Relaxed structures from a DFT study of a Ge dangling bond (backed by three Ge) near the interface of GeO2 on Ge(001)

They can include metastable forms and reference structures, such as a clean host or a free molecule. Learned potentials proposed many of the starting structures, and made any amorphous part.

A reaction's end (Ge124H9NO63), relaxed in r2SCAN:
197
Lattice="11.3532 0 0 0 11.3532 0 0.4811 -0.3806 28.5721" pbc="T T T"
H 4.356 9.252 0.047
O 5.007 4.823 0.092
O 5.797 0.529 0.633
O 3.17 2.813 0.807
O 8.579 8.217 0.771
H 11.147 5.41 1.002
Ge 7.225 1.36 1.322
Ge 2.031 7.424 1.276
Ge 9.764 9.461 1.292
Ge 1.971 1.645 1.431
Ge 4.286 4.019 1.498
Ge 10.186 4.342 1.519
Ge 3.866 9.153 1.474
Ge 7.454 7.102 1.647
Ge 0.197 8.388 2.642
Ge 8.62 11.179 2.642
Ge 2.95 5.622 2.736
Ge 3.057 11.168 2.686
Ge 0.188 2.741 2.751
Ge 5.923 2.786 2.822
Ge 5.74 8.346 2.846
Ge 8.747 5.584 3.011
Ge 4.495 1.246 4.139
Ge 10.084 1.25 4.083
Ge 1.531 9.869 4.133
Ge 1.561 4.188 4.184
Ge 7.197 9.849 4.157
Ge 7.269 4.16 4.308
Ge 4.405 6.896 4.266
Ge 10.223 7.035 4.25
Ge 3.032 2.714 5.519
Ge 8.719 2.679 5.591
Ge 2.97 8.413 5.565
Ge 8.687 8.447 5.555
Ge 0.126 11.243 5.582
Ge 5.861 11.247 5.64
Ge 5.824 5.535 5.703
Ge 0.21 5.576 5.671
Ge 1.584 1.322 6.957
Ge 7.293 1.296 7.042
Ge 10.115 4.129 7.019
Ge 7.286 7.016 6.999
Ge 4.413 9.813 7
Ge 10.078 9.832 7.031
Ge 4.407 4.089 7.053
Ge 1.617 6.995 7.058
Ge 2.994 -0.099 8.384
Ge 0.197 2.724 8.425
Ge 5.858 2.699 8.45
Ge 8.687 5.574 8.402
Ge 0.158 8.399 8.434
Ge 5.854 8.409 8.423
Ge 8.685 -0.114 8.475
Ge 3.02 5.554 8.465
Ge 4.406 1.29 9.842
Ge 7.276 4.165 9.82
Ge 1.604 9.825 9.813
Ge 10.134 1.309 9.855
Ge 1.593 4.132 9.881
Ge 4.461 6.981 9.857
Ge 10.095 6.97 9.856
Ge 7.251 9.815 9.881
Ge 0.204 -0.134 11.243
Ge 8.718 2.777 11.223
Ge 3.033 8.427 11.241
Ge 5.786 -0.135 11.269
Ge 3.033 2.72 11.297
Ge 5.861 5.543 11.265
Ge 11.519 5.559 11.277
Ge 8.681 8.386 11.288
Ge 7.221 1.375 12.547
Ge 1.621 6.997 12.637
Ge 1.622 1.249 12.684
Ge 10.118 4.145 12.721
Ge 4.44 4.168 12.727
Ge 7.248 6.954 12.697
Ge 10.158 9.804 12.667
Ge 4.392 9.819 12.756
Ge 8.661 -0.031 13.868
Ge 5.875 2.716 14.101
Ge 11.58 2.674 14.068
Ge 3.022 5.635 14.114
Ge 8.682 5.574 14.129
Ge 5.787 8.328 14.123
Ge 0.265 8.385 14.115
Ge 2.948 -0.148 14.231
Ge 7.335 9.828 15.243
Ge 10.084 1.244 15.386
Ge 4.459 1.289 15.548
Ge 1.637 4.127 15.46
Ge 10.188 6.942 15.51
Ge 7.282 4.131 15.552
Ge 4.289 7.089 15.69
Ge 1.617 9.719 15.753
Ge 9.194 8.925 16.52
Ge 6.046 -0.133 16.705
Ge 10.927 10.731 16.688
Ge 8.99 2.891 16.824
Ge 5.669 5.438 16.848
Ge 3.339 3.052 16.892
Ge 11.374 5.275 16.86
H 7.009 0.817 17.425
O 10.153 4.091 17.383
Ge 3.159 8.609 17.438
O 4.5 4.255 17.52
H 0.664 5.717 18.156
O 6.611 6.201 18.174
O 8.492 8.766 18.171
O 10.731 0.076 18.336
O 8.5 2.159 18.387
O 2.564 2.441 18.372
O 2.218 7.535 18.628
Ge 5.146 9.962 18.602
H 7.665 10.356 19.173
O 4.033 -0.243 19.374
O 10.806 7.455 19.367
O 5.351 8.42 19.499
O 6.586 3.721 19.591
Ge 6.425 7.067 19.68
Ge 9.293 8.287 19.657
N 6.834 10.614 19.702
Ge 1.073 8.043 19.842
O 1.131 9.793 19.772
H 6.879 0.256 19.893
Ge 8.173 3.003 19.87
Ge 11.043 10.772 19.912
Ge 2.523 2.959 20.032
O 0.987 3.73 20.311
O 9.465 4.082 20.298
O 3.754 4.145 20.398
O 7.992 7.431 20.431
O 9.709 9.773 20.512
H 6.882 10.143 20.602
Ge 5.434 4.362 20.761
O 11.336 0.771 20.938
O 5.688 6.073 20.929
Ge 3.865 0.281 21.017
O 2.684 1.552 21.061
O 7.93 1.844 21.174
Ge 10.906 3.931 21.284
O 1.326 7.628 21.524
O 5.452 0.798 21.551
O 10.939 5.475 22.043
O 3.435 10.267 21.998
Ge 6.528 1.981 22.238
O 5.876 3.599 22.281
Ge 11.171 1.124 22.64
O 10.68 2.796 22.586
O 5.677 8.486 22.59
Ge 0.47 6.754 22.788
O 9.97 0.049 23.254
Ge 4.399 9.532 23.252
O 3.374 2.789 23.571
O 10.48 7.578 23.609
O 1.224 0.965 23.672
O 7.729 6.479 23.673
O 6.99 1.569 23.846
Ge 6.132 7.219 23.758
O 1.729 6.243 23.896
O 4.696 6.172 23.933
H 3.891 3.505 23.96
O 3.227 8.632 24.174
O 5.014 10.849 24.229
Ge 2.069 2.208 24.574
Ge 9.262 6.751 24.594
Ge 3.207 6.929 24.567
Ge 6.554 0.122 24.724
O 7.91 10.371 24.666
Ge 9.517 -0.265 24.923
O 0.991 3.543 24.874
O 10.048 5.256 25.073
O 6.04 8.25 25.183
O 10.511 9.793 25.516
H 9.511 0.966 25.802
O 2.797 1.487 25.989
Ge 11.231 4.311 25.964
O 8.755 7.651 26.024
O 3.11 6.66 26.292
O 6.419 0.691 26.368
Ge 7.108 8.016 26.534
O 1.72 10.164 26.482
O 10.369 3.004 26.766
O 0.47 7.712 26.855
Ge 11.535 9.43 26.861
Ge 2.652 0.145 27.081
O 0.848 5.097 27.2
O 6.411 6.595 27.261
Ge 1.738 6.615 27.418
O 6.917 9.45 27.518
O 4.19 10.774 27.503
O 8.124 4.345 27.641
Ge 5.931 10.921 27.605
Ge 9.357 3.213 28.2
Ge 6.954 5.403 28.43
O 10.802 9.895 28.384
O 1.762 0.669 28.492
O 8.596 1.641 28.504

A reaction's end (Ge124H9NO63), relaxed in r2SCAN:
197
Lattice="11.3532 0 0 0 11.3532 0 0.4811 -0.3806 28.5721" pbc="T T T"
H 4.327 9.296 0.048
O 4.995 4.831 0.104
O 5.767 0.598 0.567
O 3.151 2.824 0.816
O 8.57 8.225 0.782
H 11.136 5.424 1.005
Ge 7.199 1.369 1.304
Ge 2.022 7.435 1.284
Ge 9.753 9.469 1.311
Ge 1.963 1.645 1.438
Ge 4.271 4.025 1.507
Ge 10.174 4.358 1.525
Ge 3.853 9.168 1.477
Ge 7.447 7.107 1.655
Ge 8.589 11.185 2.64
Ge 0.172 2.746 2.748
Ge 2.935 5.63 2.741
Ge 0.186 8.394 2.654
Ge 3.047 11.175 2.703
Ge 5.909 2.788 2.825
Ge 5.726 8.351 2.846
Ge 8.738 5.594 3.023
Ge 10.06 1.258 4.078
Ge 1.516 9.876 4.144
Ge 4.486 1.251 4.152
Ge 1.545 4.191 4.185
Ge 7.179 9.852 4.163
Ge 7.254 4.166 4.311
Ge 4.389 6.903 4.267
Ge 10.213 7.042 4.264
Ge 3.015 2.719 5.524
Ge 8.702 2.684 5.593
Ge 2.954 8.415 5.572
Ge 8.671 8.453 5.562
Ge 0.103 11.251 5.582
Ge 5.805 5.542 5.704
Ge 0.197 5.576 5.678
Ge 5.849 11.247 5.652
Ge 1.563 1.327 6.958
Ge 7.284 1.299 7.049
Ge 10.099 4.131 7.022
Ge 7.266 7.021 7.002
Ge 4.395 9.813 7.008
Ge 10.06 9.84 7.036
Ge 4.39 4.094 7.057
Ge 1.603 6.995 7.067
Ge 2.97 -0.101 8.384
Ge 0.177 2.726 8.431
Ge 5.839 2.697 8.449
Ge 8.663 5.573 8.398
Ge 5.836 8.412 8.433
Ge 11.491 8.401 8.436
Ge 8.676 -0.106 8.489
Ge 3.005 5.554 8.476
Ge 4.384 1.287 9.838
Ge 7.261 4.155 9.817
Ge 10.063 6.974 9.848
Ge 1.582 9.825 9.817
Ge 10.13 1.312 9.877
Ge 1.573 4.13 9.888
Ge 4.449 6.976 9.87
Ge 7.23 9.831 9.886
Ge 8.695 2.773 11.235
Ge 3.015 8.431 11.241
Ge 0.203 -0.134 11.268
Ge 5.765 -0.119 11.28
Ge 3.01 2.701 11.299
Ge 5.85 5.523 11.268
Ge 11.482 5.559 11.266
Ge 8.655 8.395 11.282
Ge 7.193 1.388 12.576
Ge 1.58 7.005 12.61
Ge 1.639 1.228 12.731
Ge 4.425 4.135 12.719
Ge 10.096 4.144 12.725
Ge 7.232 6.95 12.684
Ge 10.12 9.817 12.667
Ge 4.373 9.823 12.76
Ge 8.606 -0.05 13.892
Ge 2.957 5.586 14.039
Ge 11.551 2.654 14.064
Ge 8.684 5.611 14.128
Ge 5.762 8.322 14.099
Ge 11.588 8.403 14.09
Ge 5.852 2.722 14.155
Ge 3.019 -0.134 14.314
Ge 7.297 9.79 15.271
Ge 10.033 1.247 15.382
Ge 1.631 4.092 15.433
Ge 7.247 4.216 15.547
Ge 10.205 6.968 15.511
Ge 4.231 7.008 15.582
Ge 4.569 1.256 15.711
Ge 1.532 9.756 15.743
Ge 9.162 8.907 16.549
Ge 8.957 2.967 16.741
Ge 10.855 10.757 16.728
Ge 11.401 5.285 16.824
Ge 3.313 3.031 16.899
Ge 5.598 5.485 16.87
Ge 5.994 10.965 16.921
O 10.13 4.148 17.279
Ge 2.868 8.305 17.301
O 4.463 4.261 17.492
H 0.653 5.645 18.156
O 6.219 6.519 18.18
O 8.426 8.691 18.166
H 7.607 0.887 18.306
O 8.464 2.351 18.33
N 6.98 0.092 18.386
O 10.735 0.127 18.365
O 2.446 2.527 18.364
Ge 4.583 9.639 18.388
O 2.067 7.31 18.618
H 7.503 10.634 18.702
H 5.266 2.403 18.806
H 5.463 1.699 18.954
O 3.856 11.024 19.23
O 10.65 7.34 19.428
O 6.835 4.171 19.635
O 1.044 9.627 19.588
Ge 9.187 8.286 19.685
O 5.476 8.781 19.674
Ge 6.283 7.234 19.78
Ge 0.932 7.898 19.825
Ge 8.266 3.173 19.852
Ge 11.054 10.711 19.895
Ge 2.628 2.978 20.042
O 9.701 4.076 20.204
O 3.865 4.193 20.223
O 1.169 3.789 20.525
O 7.902 7.42 20.466
O 9.685 9.77 20.492
Ge 5.491 4.465 20.748
Ge 3.97 0.204 20.879
O 11.578 0.604 20.961
O 2.916 1.582 21.041
O 5.542 6.194 20.996
O 7.998 1.973 21.091
O 5.593 0.619 21.387
Ge 11 3.888 21.353
O 1.246 7.558 21.511
O 3.471 10.232 21.894
Ge 6.549 1.9 22.072
O 5.824 3.498 22.164
O 10.922 5.365 22.237
O 10.666 2.657 22.533
Ge 11.266 1.025 22.626
O 5.694 8.457 22.599
Ge 0.439 6.726 22.838
O 10.084 -0.083 23.219
Ge 4.411 9.532 23.181
O 3.382 2.859 23.607
O 10.452 7.574 23.636
O 1.308 0.957 23.676
O 7.007 1.524 23.7
O 7.708 6.457 23.718
Ge 6.121 7.22 23.791
O 1.717 6.276 23.948
H 3.906 3.555 24.021
O 4.684 6.175 23.983
O 3.224 8.655 24.118
O 5.01 10.853 24.162
Ge 6.563 0.117 24.627
Ge 2.082 2.236 24.585
Ge 9.239 6.748 24.629
Ge 3.205 6.973 24.582
O 7.919 10.361 24.61
O 0.935 3.526 24.843
Ge 9.526 -0.287 24.872
O 10.023 5.266 25.142
O 6.029 8.268 25.204
O 10.457 9.78 25.576
H 9.522 0.993 25.681
O 2.775 1.541 26.031
Ge 11.235 4.316 25.975
O 8.735 7.648 26.058
O 6.43 0.697 26.276
O 3.113 6.753 26.317
O 1.692 10.194 26.463
Ge 7.093 8.035 26.556
O 10.383 3.014 26.797
O 11.803 7.728 26.909
Ge 11.523 9.448 26.89
Ge 2.648 0.156 27.071
O 0.894 5.098 27.182
O 6.387 6.625 27.3
Ge 1.739 6.636 27.429
O 4.196 10.78 27.439
O 6.915 9.482 27.523
Ge 5.935 10.96 27.539
O 8.104 4.349 27.645
Ge 9.347 3.229 28.207
Ge 6.942 5.411 28.44
O 10.816 9.919 28.425
O 1.774 0.636 28.508
O 8.603 1.651 28.512

A reaction's end (Ge124H9NO63), relaxed in r2SCAN:
197
Lattice="11.3532 0 0 0 11.3532 0 0.4811 -0.3806 28.5721" pbc="T T T"
H 4.356 9.251 0.047
O 5.006 4.823 0.092
O 5.796 0.529 0.632
O 3.17 2.813 0.807
O 8.579 8.217 0.771
H 11.147 5.408 1.002
Ge 7.224 1.36 1.322
Ge 2.031 7.423 1.276
Ge 9.764 9.461 1.293
Ge 1.971 1.644 1.43
Ge 4.286 4.018 1.499
Ge 10.185 4.341 1.52
Ge 3.866 9.152 1.474
Ge 7.454 7.101 1.647
Ge 0.197 8.388 2.642
Ge 8.62 11.178 2.642
Ge 2.95 5.622 2.736
Ge 3.057 11.168 2.686
Ge 0.187 2.74 2.751
Ge 5.922 2.785 2.822
Ge 5.74 8.345 2.846
Ge 8.747 5.584 3.011
Ge 4.495 1.245 4.139
Ge 10.083 1.25 4.083
Ge 1.53 9.869 4.133
Ge 1.56 4.188 4.184
Ge 7.197 9.848 4.157
Ge 7.269 4.159 4.308
Ge 4.405 6.895 4.266
Ge 10.223 7.034 4.25
Ge 3.031 2.713 5.519
Ge 8.718 2.678 5.591
Ge 2.97 8.412 5.565
Ge 8.686 8.446 5.555
Ge 0.126 11.242 5.582
Ge 5.861 11.246 5.639
Ge 5.824 5.534 5.703
Ge 0.209 5.575 5.671
Ge 1.584 1.321 6.957
Ge 7.293 1.295 7.042
Ge 10.115 4.128 7.019
Ge 7.286 7.015 6.999
Ge 4.413 9.812 7
Ge 10.078 9.832 7.031
Ge 4.406 4.088 7.054
Ge 1.617 6.994 7.058
Ge 2.994 -0.1 8.384
Ge 0.196 2.723 8.425
Ge 5.858 2.698 8.45
Ge 8.687 5.573 8.402
Ge 0.157 8.399 8.434
Ge 5.854 8.408 8.423
Ge 3.019 5.553 8.465
Ge 8.684 11.238 8.475
Ge 4.406 1.289 9.842
Ge 7.276 4.164 9.82
Ge 1.603 9.824 9.813
Ge 10.133 1.308 9.855
Ge 1.593 4.131 9.881
Ge 4.46 6.98 9.857
Ge 10.094 6.969 9.856
Ge 7.251 9.814 9.881
Ge 0.204 -0.135 11.243
Ge 8.717 2.776 11.223
Ge 3.032 8.426 11.241
Ge 5.786 -0.136 11.269
Ge 3.032 2.718 11.297
Ge 5.861 5.542 11.265
Ge 11.519 5.558 11.277
Ge 8.681 8.385 11.288
Ge 7.221 1.374 12.547
Ge 1.621 6.996 12.637
Ge 1.622 1.248 12.684
Ge 10.118 4.144 12.721
Ge 4.44 4.167 12.727
Ge 7.247 6.953 12.697
Ge 10.158 9.803 12.666
Ge 4.392 9.818 12.756
Ge 8.661 -0.032 13.868
Ge 5.875 2.716 14.101
Ge 11.58 2.673 14.068
Ge 3.022 5.634 14.114
Ge 8.682 5.573 14.13
Ge 5.787 8.326 14.123
Ge 0.265 8.384 14.115
Ge 2.947 -0.149 14.231
Ge 7.335 9.827 15.242
Ge 10.084 1.243 15.386
Ge 4.458 1.288 15.548
Ge 1.637 4.126 15.46
Ge 10.187 6.942 15.51
Ge 7.281 4.131 15.552
Ge 4.289 7.088 15.69
Ge 1.616 9.719 15.753
Ge 9.194 8.925 16.519
Ge 6.046 -0.134 16.705
Ge 10.926 10.731 16.688
Ge 8.989 2.891 16.824
Ge 5.668 5.438 16.848
Ge 3.338 3.051 16.892
Ge 11.374 5.274 16.86
H 7.01 0.816 17.424
O 10.153 4.09 17.383
Ge 3.159 8.608 17.437
O 4.499 4.254 17.52
H 0.663 5.716 18.156
O 6.609 6.202 18.174
O 8.491 8.766 18.171
O 10.731 0.076 18.336
O 8.499 2.159 18.387
O 2.563 2.442 18.372
O 2.218 7.535 18.628
Ge 5.147 9.961 18.602
H 7.666 10.361 19.172
O 4.033 -0.243 19.373
O 10.805 7.455 19.366
O 5.351 8.421 19.501
O 6.586 3.722 19.591
Ge 6.424 7.068 19.68
Ge 9.292 8.288 19.656
N 6.834 10.617 19.701
Ge 1.073 8.043 19.842
O 1.13 9.793 19.772
H 6.875 0.259 19.891
Ge 8.173 3.003 19.87
Ge 11.043 10.772 19.912
Ge 2.523 2.959 20.033
O 0.988 3.731 20.313
O 9.466 4.082 20.297
O 3.754 4.146 20.397
O 7.992 7.43 20.43
O 9.709 9.773 20.511
H 6.884 10.147 20.602
Ge 5.434 4.363 20.761
O 11.337 0.77 20.938
O 5.687 6.074 20.93
Ge 3.865 0.282 21.017
O 2.685 1.552 21.061
O 7.929 1.845 21.174
Ge 10.906 3.931 21.285
O 1.325 7.626 21.524
O 5.453 0.799 21.55
O 10.937 5.474 22.046
O 3.436 10.267 21.997
Ge 6.528 1.982 22.238
O 5.875 3.599 22.281
Ge 11.17 1.123 22.64
O 10.678 2.795 22.586
O 5.677 8.486 22.591
Ge 0.469 6.754 22.788
O 9.97 0.047 23.254
Ge 4.399 9.532 23.251
O 3.373 2.789 23.57
O 10.48 7.578 23.61
O 1.224 0.965 23.672
O 7.729 6.48 23.674
O 6.99 1.569 23.846
Ge 6.132 7.219 23.758
O 1.729 6.243 23.896
O 4.696 6.173 23.934
H 3.89 3.506 23.959
O 3.226 8.632 24.173
O 5.014 10.849 24.227
Ge 2.069 2.208 24.573
Ge 9.261 6.751 24.595
Ge 3.207 6.93 24.566
Ge 6.553 0.122 24.723
O 7.91 10.371 24.666
Ge 9.516 -0.266 24.922
O 0.99 3.542 24.874
O 10.047 5.256 25.075
O 6.04 8.251 25.183
O 10.51 9.792 25.517
H 9.511 0.967 25.801
O 2.797 1.487 25.988
Ge 11.231 4.311 25.965
O 8.755 7.651 26.025
O 3.11 6.661 26.292
O 6.418 0.69 26.368
Ge 7.108 8.016 26.535
O 1.719 10.164 26.482
O 10.369 3.004 26.767
O 0.47 7.712 26.854
Ge 11.534 9.429 26.861
Ge 2.651 0.145 27.081
O 0.848 5.097 27.2
O 6.41 6.595 27.261
Ge 1.738 6.615 27.418
O 6.917 9.45 27.519
O 4.189 10.774 27.502
O 8.123 4.344 27.641
Ge 5.93 10.921 27.605
Ge 9.356 3.212 28.201
Ge 6.953 5.403 28.43
O 10.803 9.895 28.385
O 1.762 0.669 28.492
O 8.596 1.64 28.503

A reaction's end (Ge124H9NO63), relaxed in r2SCAN:
197
Lattice="11.3532 0 0 0 11.3532 0 0.4811 -0.3806 28.5721" pbc="T T T"
H 4.327 9.29 0.047
O 4.998 4.829 0.106
O 5.772 0.592 0.563
O 3.151 2.828 0.816
O 8.57 8.228 0.783
H 11.133 5.43 1.012
Ge 7.199 1.368 1.306
Ge 2.02 7.433 1.293
Ge 9.753 9.471 1.31
Ge 1.962 1.649 1.434
Ge 4.271 4.027 1.509
Ge 10.172 4.361 1.527
Ge 3.852 9.168 1.477
Ge 7.445 7.111 1.656
Ge 8.591 11.188 2.642
Ge 0.173 2.749 2.748
Ge 2.937 5.632 2.745
Ge 0.185 8.397 2.657
Ge 3.045 11.178 2.698
Ge 5.908 2.789 2.826
Ge 5.725 8.355 2.847
Ge 8.736 5.597 3.023
Ge 10.062 1.262 4.078
Ge 1.515 9.88 4.143
Ge 4.482 1.254 4.15
Ge 1.545 4.195 4.187
Ge 7.178 9.858 4.164
Ge 7.253 4.17 4.31
Ge 4.39 6.908 4.27
Ge 10.21 7.047 4.264
Ge 3.015 2.723 5.525
Ge 8.704 2.691 5.591
Ge 2.954 8.422 5.572
Ge 8.67 8.458 5.562
Ge 0.105 11.257 5.582
Ge 5.807 5.547 5.706
Ge 0.196 5.582 5.677
Ge 5.846 11.254 5.651
Ge 1.564 1.333 6.96
Ge 7.282 1.31 7.045
Ge 10.098 4.14 7.022
Ge 7.266 7.028 7.004
Ge 4.393 9.821 7.009
Ge 10.06 9.848 7.035
Ge 4.391 4.099 7.056
Ge 1.601 7.003 7.065
Ge 2.973 -0.091 8.388
Ge 0.176 2.735 8.429
Ge 5.846 2.71 8.45
Ge 8.666 5.583 8.402
Ge 5.837 8.422 8.432
Ge 11.492 8.411 8.435
Ge 8.671 -0.097 8.482
Ge 3.006 5.562 8.471
Ge 4.399 1.294 9.835
Ge 7.262 4.173 9.826
Ge 1.579 9.835 9.818
Ge 10.117 1.327 9.867
Ge 1.577 4.137 9.883
Ge 4.447 6.986 9.863
Ge 10.065 6.987 9.851
Ge 7.229 9.841 9.886
Ge 8.691 2.784 11.242
Ge 3.019 8.439 11.236
Ge 5.773 -0.109 11.291
Ge 11.537 -0.12 11.252
Ge 3.027 2.713 11.286
Ge 5.849 5.549 11.273
Ge 11.487 5.569 11.259
Ge 8.652 8.41 11.285
Ge 7.195 1.401 12.597
Ge 1.585 7.013 12.604
Ge 1.635 1.239 12.686
Ge 4.434 4.148 12.717
Ge 10.098 4.164 12.72
Ge 7.221 6.984 12.7
Ge 10.111 9.837 12.67
Ge 4.372 9.828 12.761
Ge 8.621 -0.02 13.924
Ge 0.242 2.688 14.028
Ge 2.968 5.598 14.034
Ge 8.678 5.63 14.12
Ge 5.767 8.362 14.144
Ge 11.583 8.412 14.069
Ge 5.842 2.733 14.17
Ge 2.976 -0.137 14.269
Ge 7.288 9.845 15.345
Ge 10.118 1.292 15.366
Ge 1.651 4.107 15.434
Ge 10.195 6.997 15.486
Ge 7.294 4.215 15.561
Ge 4.247 6.986 15.6
Ge 4.503 1.216 15.667
Ge 1.528 9.744 15.728
H 7.598 1.155 16.062
H 7.112 1.655 16.334
Ge 9.165 8.929 16.56
Ge 10.874 10.77 16.721
Ge 9.087 3.026 16.767
Ge 11.437 5.353 16.79
Ge 3.324 3.007 16.892
Ge 5.624 5.447 16.878
Ge 5.881 10.955 17
Ge 2.836 8.263 17.292
O 10.191 4.244 17.368
O 4.493 4.215 17.499
H 0.757 5.792 18.063
O 6.289 6.453 18.189
O 8.422 8.699 18.165
H 7.575 0.833 18.295
O 8.669 2.286 18.328
O 10.774 0.133 18.358
N 6.649 0.443 18.43
O 2.484 2.446 18.352
Ge 4.516 9.565 18.417
O 2.075 7.318 18.669
H 6.641 -0.11 19.278
O 3.798 10.952 19.265
O 10.642 7.361 19.45
O 6.732 3.925 19.512
O 1.042 9.639 19.625
Ge 9.173 8.311 19.688
O 5.421 8.701 19.692
Ge 8.244 3.07 19.82
Ge 6.292 7.187 19.781
Ge 0.922 7.913 19.859
Ge 11.046 10.724 19.898
Ge 2.575 2.931 20.026
O 3.802 4.154 20.241
O 9.555 4.101 20.306
O 1.066 3.703 20.422
O 7.894 7.444 20.478
O 9.671 9.794 20.494
Ge 5.468 4.36 20.672
Ge 3.913 0.162 20.901
O 11.547 0.625 20.965
O 7.989 1.843 21.041
O 5.6 6.079 20.961
O 2.879 1.553 21.051
O 5.567 0.552 21.343
Ge 10.947 3.873 21.336
O 1.251 7.57 21.54
O 3.429 10.202 21.935
Ge 6.544 1.823 22.034
O 5.828 3.421 22.105
O 10.957 5.357 22.205
Ge 11.243 1.028 22.635
O 10.65 2.663 22.551
O 5.657 8.397 22.591
Ge 0.441 6.713 22.848
O 10.065 -0.086 23.225
Ge 4.395 9.487 23.196
O 3.371 2.842 23.59
O 10.442 7.551 23.634
O 1.286 0.949 23.685
O 7.002 1.468 23.666
O 7.7 6.425 23.724
Ge 6.11 7.177 23.795
H 3.898 3.541 23.995
O 4.676 6.133 24.003
O 1.707 6.252 23.967
O 3.221 8.62 24.154
O 5.013 10.815 24.154
Ge 6.563 0.08 24.623
Ge 2.079 2.225 24.581
Ge 9.232 6.726 24.63
Ge 3.199 6.934 24.604
O 7.921 10.326 24.623
Ge 9.524 -0.309 24.88
O 0.946 3.522 24.857
O 10.024 5.247 25.135
O 6.026 8.246 25.194
O 10.472 9.762 25.568
H 9.51 0.964 25.701
O 2.788 1.526 26.018
Ge 11.233 4.303 25.98
O 8.733 7.634 26.055
O 6.426 0.683 26.263
O 3.111 6.711 26.338
Ge 7.09 8.026 26.549
O 1.699 10.184 26.471
O 10.378 3.001 26.797
O 0.456 7.718 26.914
Ge 11.529 9.437 26.891
Ge 2.65 0.153 27.071
O 0.875 5.087 27.2
O 6.383 6.62 27.299
Ge 1.733 6.618 27.445
O 4.197 10.779 27.448
O 6.91 9.474 27.514
Ge 5.936 10.956 27.537
O 8.109 4.353 27.647
Ge 9.348 3.227 28.21
Ge 6.943 5.411 28.441
O 10.815 9.915 28.421
O 1.772 0.646 28.502
O 8.599 1.652 28.513
